DFT results

## ferroelectric orthorhombic (Pca2_1) Hf0.5Zr0.5O2(001) sandwiched between RuAl(110) electrodes under short-circuit conditions, 8 cation planes thick, ordered alloy, CsCl-type RuAl strained to fit the film, abrupt single-domain model, polarization counted from cubic fluorite, with 1/2 O removed and 1/2 F added for each outermost cation at its top interface, polarized toward the top interface
HSE06 band edges on the r2SCAN+rVV10 line-up results
remark: this method missed its lab check
Schottky barrier for electrons Φ_Bn (P away from the contact): 2.12 eV
E_C − E_F at the interface that the polarisation points towards: 2.68 eV
hole Schottky barrier height with polarization pointing away from the interface: 3.66 eV
Schottky barrier for holes Φ_Bp (P toward the contact): 3.10 eV

## zero-bias MIM junction of FE Hf0.5Zr0.5O2(111) (Pca2_1) with Ru(0001) on both sides, 6 cation planes thick, ordered alloy, hcp Ru strained to fit the film, abrupt single-domain model, polarization counted from cubic fluorite, with Hf in place of all the outermost cations at its top interface, polarized away from the top interface
LDA on r2SCAN+rVV10 geometries results
remark: the same calculation in HSE06 missed its lab check
Schottky barrier for electrons Φ_Bn (P away from the contact): 1.44 eV
E_C − E_F at the interface that the polarisation points towards: 1.70 eV
hole Schottky barrier height with polarization pointing away from the interface: 2.53 eV
Schottky barrier for holes Φ_Bp (P toward the contact): 2.27 eV

## short-circuited Ir/o-Hf0.5Zr0.5O2/Ir heterostructure (polar Pca2_1 phase, all layers (111)-oriented), 6 cation planes thick, ordered alloy, fcc Ir strained to fit the film, abrupt single-domain model, polarization counted from cubic fluorite, with 1/2 O removed and 1/2 F added for each outermost cation at its top interface, polarized away from the top interface
RPBE on r2SCAN+rVV10 geometries results
remark: the same calculation in HSE06 missed its lab check
Schottky barrier for electrons Φ_Bn (P away from the contact): 1.61 eV
E_C − E_F at the interface that the polarisation points towards: 2.02 eV
hole Schottky barrier height with polarization pointing away from the interface: 2.50 eV
Schottky barrier for holes Φ_Bp (P toward the contact): 2.10 eV

## wurtzite Al0.67Sc0.33N(0001) thin-film capacitor with its top and bottom Pt(111) electrodes shorted together, N = 8 cation planes, ordered alloy, minority cation in zigzag chains, fcc Pt strained to the film, abrupt monodomain model, Mo monolayer substituted for the interfacial electrode plane at the top, polarization directed at the top interface
r2SCAN+rVV10 results
remark: the same calculation in HSE06 missed its lab check; an electrode reconstructed
Schottky barrier for electrons Φ_Bn (P away from the contact): 1.81 eV
E_C − E_F at the interface that the polarisation points towards: 1.49 eV
hole Schottky barrier height with polarization pointing away from the interface: 1.43 eV
Schottky barrier for holes Φ_Bp (P toward the contact): 1.74 eV

## a shorted capacitor of wurtzite Al0.67Sc0.33N (0001) between Ti-ended TiN(111) electrodes, 8 cation planes thick, ordered alloy with zigzag chains of the rarer cation, rock-salt TiN strained to fit the film, abrupt single-domain model, with 1 N removed and 1 O added for each outermost cation at its top interface, polarized toward the top interface
HSE06 band edges on the r2SCAN+rVV10 line-up results
remark: this method missed its lab check; the electrode is strained by up to 5.6%; a band edge is near the Fermi level in r2SCAN+rVV10, so carriers may spill into the film
Schottky barrier for electrons Φ_Bn (P away from the contact): 0.80 eV
E_C − E_F at the interface that the polarisation points towards: 0.39 eV
hole Schottky barrier height with polarization pointing away from the interface: 3.23 eV
Schottky barrier for holes Φ_Bp (P toward the contact): 3.65 eV